CH2C* dissociation into CH2* and C* on the Si-terminated NbSi2(10-12) surface | harmonic transition-state theory on RPBE//rev-vdW-DF2 | log10 of the forward rate constant in s⁻¹ at 200 °C: 0.2 | log10 of the forward rate constant in s⁻¹ at 300 °C: 2.4 | log10 of the forward rate constant in s⁻¹ at 400 °C: 4.0 | log₁₀(k_−1/s⁻¹), reverse step, per site with θ = 1 for each reacting adsorbate, T = 300 °C: 6.1
gaseous BCl3(PMe3), name: trichloro(trimethylphosphine)boron | ωB97X-D3(BJ) | stockholder (Hirshfeld) charge on B: 0.00 e | net charge on each Cl atom from Hirshfeld population analysis: -0.16 e | Hirshfeld charge on the trimethylphosphine ligand: 0.49 e
GaInO4Zn (P2/m), N_i, Ga and Zn ordered in rows, charge +1, spin 1, about Cs symmetry, nucleus: O with 1 Ga at 1.93 Å and 3 In at 2.19 to 2.23 Å, 2.66 Å from the atom with the most spin | DD-PBE0 on HSE06 geometries (remark: this charge is never the stable one) | ¹⁷O A_iso: -5.90 MHz | anisotropic part b of the ¹⁷O hyperfine interaction (A∥ = a_iso + 2b): 1.67 MHz | eQV_zz/h at the ¹⁷O nucleus: 1.07 MHz | local spin population from Voronoi analysis: 0.035 electrons
Ru (0001), bare, reaction [C6H15O3Si]* + Ru(PhEt)(Et-chd) → [C6H15O3Si]Ru(PhEt)* + Et-chd (Ru(PhEt)(Et-chd) = (1-ethyl-1,4-cyclohexadiene)(ethylbenzene)ruthenium) at a full inhibitor layer of trimethoxy(propyl)silane (bound by Si(nPr)(OMe)3 → SiC6H15O3* + ½ H2; 1.9 per nm²), lateral cell area 1.57 nm², under 10 Pa of gas | transition-state theory on optB88-vdW//r2SCAN+rVV10 (remark: not checked against measurements; from a constrained structure, not a true saddle; the products lie above the transition state; with estimated vibrations) | Arrhenius activation energy of the reaction from the adsorbed state at 250 °C: 2.29 eV | log10(k/s⁻¹) from the adsorbed state at 250 °C: -7.1 | log10 of the reactive sticking coefficient at 250 °C: -22.5
O2 adsorbed on α-cristobalite SiO2(101) with 4.9 × 10¹⁴ single silanols per cm², coverage 0.61 × 10¹⁴ cm⁻², molecular state | r2SCAN+rVV10 | net QTAIM charge of the adsorbate: -0.01 e | adsorbate-induced shift of the vacuum level: -0.02 eV | adsorbate magnetic moment, Hirshfeld spin analysis, magnitude: 1.98 μ_B
reaction HF + SiH(OH)2(GeH3) → SiF(OH)2(GeH3) + H2 in aqueous solution, un-ionized molecules at 1 M in pure water, without explicit solvation | PBE0-D3(BJ)/SMD//B3LYP-D4 (remark: checked against only a few measurements; the continuum hydrates HF too weakly) | ΔG at 25 °C: -116.8 kJ/mol
bare TiN(100), reaction [C6H5N]H* + WF6 → [C6H5N]WF5* + HF at a full inhibitor layer of aniline (bound by aniline → C6H6N* + ½ H2; 4.5 per nm²), less one molecule per cell,, 1.78 nm² cell | optB88-vdW//r2SCAN+rVV10 (remark: not checked against measurements) | reaction energy with the products still adsorbed, referenced to the separated reactants: -1.53 eV | ΔE, separated reactants → separated products: -0.97 eV
dissociative electron ionisation of isolated MnO(OH) (products: MnO, OH⁺, 2 e⁻) | B2GP-PLYP-D3(BJ)//ωB97X-D3(BJ) (remark: not checked against measurements) | thermodynamic energy threshold E_thr at 0 K: 16.80 eV